First-principles data

| Crystal | Symmetry | System | Theory | Result | expt. |
|---|---|---|---|---|---|
| Fe15 Mn2 Sc2 | R-3m, rhombohedral | - | r2SCAN | ΔE_f 0.03 eV/atom | - |
| Ca8Y | I4/mmm | - | r2SCAN | volume 41.7 Å^3/atom | - |
| Al2 Hf6 Ni1 | Ama2, orthorhombic | - | r2SCAN | ΔE_f -0.37 eV/atom | - |
| ThMg2 | Fd-3m | - | r2SCAN | mass per unit volume 5.95 g/cm³; energy above the convex hull of competing phases 4 meV atom⁻¹; E_coh 3.12 eV/atom; total DOS at the Fermi energy 0.84 per eV per atom | - |
| ordered CdTe0.25Se0.75 | P-43m, cubic | - | HSE06 | theoretical minimum direct energy gap 1.40 eV | - |
| Bi1 La3 O6 | P21/m, monoclinic | - | HSE06 | theoretical band gap 3.82 eV | - |
| Sr2MnSi2O7 melilite | - | - | r2SCAN | shear modulus 38 GPa; Young's modulus (Y) 101 GPa | - |
| Al1 H1 Se2 | Pm, monoclinic | - | HSE06 | theoretical band gap 3.99 eV | - |
| Ca2 Ge1 Pd2 | Fdd2, orthorhombic | (111) facet | r2SCAN | surface energy γ 0.94 J/m² | - |
| Cd2 O1 Te1 | I-42d, tetragonal | - | r2SCAN | mass per unit volume 6.43 g/cm³; energy above the convex hull of competing phases 125 meV atom⁻¹; E_coh 2.60 eV/atom | - |
| 4H-ZnS | - | - | HSE06 | theoretical band gap 3.41 eV | band gap = 3.85 eV (4H) |
| Nb2 O6 Ta1 | P42/mnm, tetragonal | - | r2SCAN | magnetic moment per atom 0.00 μB per atom | - |